{"formula": "Sc2Ti2MoAl3", "sg": "I-4m2", "xc": "PET-OMat-S (machine-learned potential)", "bulk modulus B_0 [GPa]": 104}
{"formula": "VIr₄Pd₃", "sg": "No. 139", "case": "on the lattice of VIr4Ni3", "xc": "r2SCAN meta-GGA", "bulk modulus B_0 [GPa]": 487}
{"formula": "Co2WGe2", "sg": "I4/mmm", "xc": "PET-OMat-S (machine-learned potential)", "bulk modulus B_0 [GPa]": 196}
{"formula": "BaZnSi", "sg": "No. 194", "xc": "DFT (PBEsol)", "bulk modulus B_0 [GPa]": 49}
{"formula": "Ir₇Ga", "sg": "No. 225", "xc": "SevenNet-0 (machine-learned potential)", "bulk modulus B_0 [GPa]": 299}
{"formula": "Li₂Al₂SeS₃", "sg": "No. 38", "case": "P1 order with 50% unlike pairs", "xc": "PET-OMAD-S (machine-learned potential)", "bulk modulus B_0 [GPa]": 40}
{"formula": "Mo₄S₂Te₃Se₃", "sg": "No. 6", "xc": "rVV10", "bulk modulus B_0 [GPa]": 48}
{"formula": "SrPtH₄", "sg": "No. 71", "xc": "DFT-LDA", "bulk modulus B_0 [GPa]": 50}
{"formula": "Ir₄CuAl₃", "sg": "No. 47", "xc": "SevenNet-0 (machine-learned potential)", "bulk modulus B_0 [GPa]": 255}
{"formula": "La2SbTe", "sg": "Fd-3m", "xc": "PET-MAD-S 1.6 (machine-learned potential)", "bulk modulus B_0 [GPa]": 52}
{"formula": "Br", "sg": "No. 14", "observed": "Br (solid, Cmce): bulk modulus 14.3 GPa", "xc": "r2SCAN+D3(BJ)", "bulk modulus B_0 [GPa]": 12}
{"formula": "Mg₃CdHgSeTe₄", "sg": "No. 8", "xc": "DFT (PBEsol)", "bulk modulus B_0 [GPa]": 39}
{"formula": "TiPt3Al5", "sg": "Imm2", "xc": "PET-OMAD-S (machine-learned potential)", "bulk modulus B_0 [GPa]": 134}
{"formula": "cubic BaTiO3", "sg": "Pm-3m", "observed": "bulk modulus 200 GPa (cubic perovskite)", "xc": "PET-MAD-S 1.6 (machine-learned potential)", "bulk modulus B_0 [GPa]": 169}
{"formula": "Cu₄Ag₂Al₉", "sg": "No. 12", "xc": "EAM (force field)", "bulk modulus B_0 [GPa]": 109}
{"formula": "NiCu", "sg": "No. 221", "xc": "DFT (PBEsol)", "remark": "doubtful: the cell is unstable against strain in DFT", "bulk modulus B_0 [GPa]": 194}
{"formula": "BaNiGe2", "sg": "Cmcm", "case": "on the lattice of CaNiGe2", "xc": "DFT (PBEsol)", "bulk modulus B_0 [GPa]": 141}
{"formula": "NiAs-type PtSn", "xc": "r2SCAN meta-GGA", "bulk modulus B_0 [GPa]": 145}
{"formula": "Cd₂Be₄Se₃S₃", "sg": "No. 1", "xc": "PET-OMAD-S (machine-learned potential)", "bulk modulus B_0 [GPa]": 72}
{"formula": "SrClI", "sg": "No. 12", "xc": "r2SCAN+D3(BJ)", "bulk modulus B_0 [GPa]": 23}
{"formula": "Mn₄SiC₂As", "sg": "No. 187", "xc": "DFT (PBEsol)", "remark": "not the ground state", "bulk modulus B_0 [GPa]": 193}
{"formula": "FePTe", "sg": "P21/c", "xc": "r2SCAN meta-GGA", "bulk modulus B_0 [GPa]": 130}
{"formula": "Ir₄Rh₄Zn₄Al₃Ge", "sg": "No. 111", "xc": "PET-OMAD-S (machine-learned potential)", "bulk modulus B_0 [GPa]": 209}
{"formula": "C16H4F6P2Se2", "sg": "P-1", "xc": "r2SCAN+D3(BJ)", "bulk modulus B_0 [GPa]": 13}
{"formula": "ZrCdAl2", "sg": "P4/mmm", "case": "on the lattice of ZrGaAl2", "xc": "r2SCAN meta-GGA", "bulk modulus B_0 [GPa]": 145}
{"formula": "CoFe8Pd3", "sg": "P2/m", "xc": "EAM (force field)", "bulk modulus B_0 [GPa]": 147}
{"formula": "KTaF₆", "sg": "No. 132", "xc": "PET-MAD-S 1.6 (machine-learned potential)", "bulk modulus B_0 [GPa]": 24}
{"formula": "Zn₆STe₅", "sg": "No. 156", "xc": "Stillinger-Weber (force field)", "bulk modulus B_0 [GPa]": 66}
{"formula": "Zr3NbCN3", "sg": "Amm2", "xc": "PET-OMat-S (machine-learned potential)", "bulk modulus B_0 [GPa]": 241}
{"formula": "CuAlSiO₄", "sg": "No. 82", "xc": "DFT (PBEsol)", "bulk modulus B_0 [GPa]": 95}
{"formula": "AlPS₂Se₂", "sg": "No. 1", "xc": "PET-OMat-S (machine-learned potential)", "bulk modulus B_0 [GPa]": 18}
{"formula": "AgSO₄", "sg": "No. 82", "xc": "MACE-MPA-0 (machine-learned potential)", "remark": "doubtful: it relaxed to a cell whose proportions differ from the given one's by over 8%", "bulk modulus B_0 [GPa]": 16}